Computed values

hybrid DFT (HSE06) predicts that a Ga vacancy with added 3 H near the interface of Al2O3 on As-terminated In0.5Ga0.5As(001) (5.4 Å into the In0.5Ga0.5As from interface 1, the upper As-terminated (001) face of In0.5Ga0.5As against Al2O3) (remark: one site in one model) has a net spin moment, q = +2 of 0.00 Bohr magnetons.
hybrid DFT (HSE06) predicts that a Si vacancy near the interface of HfO₂/SiO₂ on Si (110) (6.5 Å into the Si from interface 4, the lower (110) face of Si against SiO2, at a site bonded to 4 Si) (remark: one site in one model) has a net spin moment, q = -2 of 0.00 Bohr magnetons and a shortest Si···Si separation across the vacancy, charge state -2 of 2.46 angstrom.
hybrid DFT (HSE06) predicts that a vacant O site near the interface of orthorhombic-phase HfO₂(100) on amorphous SiO₂ (3.3 Å from interface 2 in a-SiO₂, coordinated by 2 Si) (remark: one site in one model) has a net spin moment, q = +2 of 0.00 Bohr magnetons and a shortest Si···Si separation across the vacancy, charge state +2 of 4.74 angstrom.
HSE06+D3(BJ) gives the S_O substitutional defect near the interface of amorphous HfO₂ on 1L WS₂ (0.7 Å from interface 1 in a-HfO₂, coordinated by 2 Hf) (remark: one site in one model) a net spin moment, q = +1 of 1 Bohr magnetons, a length of the shortest bond formed by the S atom, with S, in the +1 charge state of 2.513 angstrom, an intrinsic atomic orbital charge, S atom, q = +1 of -0.36 e and a peak single-atom spin from Hirshfeld population analysis, on S, in the +1 charge state of 0.46 Bohr magnetons.
hybrid DFT (HSE06) predicts that O interstitial near the interface of SiO₂ and Si₀.₇₅Ge₀.₂₅(001) strained to Si (2.4 Å inside a-SiO₂ from interface 1, Si coordination number 2 (q = 0) and 2 (q = -2)) (remark: one site in one model; the defect moves or rebonds away from this site; its depth differs with its charge) has a net spin moment, q = -1 of 1 Bohr magnetons, a shortest bond length of the O atom, to Si, charge state -1 of 1.579 angstrom, an intrinsic atomic orbital charge, O atom, q = -1 of -0.90 e and a peak single-atom spin from Hirshfeld population analysis, on O, in the -1 charge state of 0.81 Bohr magnetons.
hybrid DFT (HSE06) predicts that near-interface P_C in SiO₂/4H-SiC (polar faces) (4H-SiC(0001)/SiO₂, Si face, interface 1, 1.2 Å inside the SiC, site coordination 4 Si) (remark: one site in one model) has a net spin moment, q = +1 of 0.00 Bohr magnetons, a shortest bond length of the P atom, to Si, charge state +1 of 2.164 angstrom and an intrinsic atomic orbital charge, P atom, q = +1 of -0.22 e.
hybrid DFT (HSE06) gives substitutional N on the Si site with added H near the HfO₂/Si(001) interface (at a depth of 2.1 Å in Si, measured from interface 1 between its upper (001) face and HfO₂) (remark: one site in one model; its depth differs with its charge) a net spin moment, q = +1 of 1 Bohr magnetons and a peak single-atom spin from Hirshfeld population analysis, on Si, in the +1 charge state of 0.12 Bohr magnetons.
hybrid DFT (HSE06) predicts that Mo adatom on free-standing monolayer MoSi₂N₄ (remark: such sites, shapes and spins missed their lab check) has a spin magnetic moment per supercell, charge state +1 of 5 Bohr magnetons and a spin magnetic moment per supercell, charge state 0 of 6 Bohr magnetons.